First-principles data

Formula & Space group & System & Theory & Remark & Change in relaxed ideal work of fracture per Cu atom (energy at the new surface minus that in the bulk, negative if embrittling) [eV] & Relaxed (W_sep − W_sep,pure)/W_sep,pure [%] \\
\hline
Ru (elemental ruthenium) & P63/mmc, No. 194 & cleavage fracture on a (0001) plane decorated with Cu_Ru substitutional defects, 1 Cu per primitive in-plane unit cell (planar density 15.79 × 10¹⁴ cm⁻²), electrically neutral cell, fracture plane between layers originally 2.13 Å apart & RPBE on rescaled r²SCAN geometries & the same calculation in r2SCAN missed its lab check & -0.72 & -37.4 \\